With LDA, we obtain for Mo2Al3 [#139] (at 6 GPa) a V/N of 14.3 Å3/atom.
Calculations on W3Co2Al3 [#189] (-1.2% biaxial strain in the (11-20) plane) with MACE-MPA-0 (machine-learned potential) yield a V/N of 14.1 Å3/atom.